Calculated properties

BH$_2$N(CH$_3$)$_2$(ads) → BHN(CH$_3$)$_2$(ads) + H(ads) on the Mo(111) surface by r2SCAN+rVV10//rev-vdW-DF2 (remark: the same calculation in rev-vdW-DF2 missed its lab check) -> activation energy from the adsorbed reactant 0.18 eV, transition-state energy referenced to the vapor-phase reactant -2.03 eV
elementary step Ta(NH$_2$)Br$_5$* → Ta(NH)Br$_5$* + H* on the N-terminated (10$\bar{1}$1) surface of ε-phase TaN by optB88-vdW//rev-vdW-DF2 (remark: the same calculation in rev-vdW-DF2 missed its lab check; a lower path, on which other bonds change too, may exist; the barrier may be far too high, as the path may not begin at the reactant's lowest pose) -> activation energy from the adsorbed reactant 0.78 eV
the reaction CH3CH(CH3)NCH* → CH3CH(CH3)N* + CH* on Al/Ni-terminated NiAl(110) by RPBE//rev-vdW-DF2 -> activation energy from the adsorbed reactant 1.16 eV
breakdown of CH$_2$C(CH$_2$)NC already adsorbed on Ni/Si-terminated NiSi(111) into CH$_2$CCH$_2$* and CN* by rev-vdW-DF2 (remark: this method missed its lab check) -> activation energy from the adsorbed reactant 0.86 eV
reaction Ti(CH3CH(CH2)CH3)(N(CH3)2)2Cl* → Ti(N(CH3)2)2Cl* + CH3CH(CH2)CH3* on Al-terminated γ-TiAl(110) by RPBE//rev-vdW-DF2 (remark: may include the slab's own magnetism; the program warned about an electronic state) -> activation energy from the adsorbed reactant 0.31 eV
Al(N(CH$_3$)$_2$)Cl_ads → Al(N(CH$_3$)$_2$)_ads + Cl_ads on RuAl(100) (Al termination) by rev-vdW-DF2 (remark: this method missed its lab check) -> activation energy from the adsorbed reactant 0.43 eV
SiHCl$_3$(ads) → SiCl$_3$(ads) + H(ads) on Si-terminated Mo$_5$Si$_3$(110) by optB88-vdW//rev-vdW-DF2 (remark: the same calculation in rev-vdW-DF2 missed its lab check; the saddle is mainly another motion than the bond's breaking) -> activation energy from the adsorbed reactant 0.11 eV, transition-state energy referenced to the vapor-phase reactant -0.36 eV
splitting of adsorbed CH$_2$CHC into adsorbed CHCHC and one hydrogen adatom on the silicon-terminated (210) face of HfSi (axis lengths b < c < a) by RPBE//rev-vdW-DF2 -> activation energy from the adsorbed reactant 1.20 eV